Calculated properties

[r2SCAN] beta-silicon carbide, Te-for-C substitution (TeC): nearest-neighbour distance d_NN of Te (neighbour: Si), charge +2 = 2.33 Å, off-centre displacement of the Te atom at charge +2 = 0.00 Å, nearest-neighbour distance d_NN of Te (neighbour: Si), charge +1 = 2.35 Å, off-centre displacement of the Te atom at charge +1 = 0.02 Å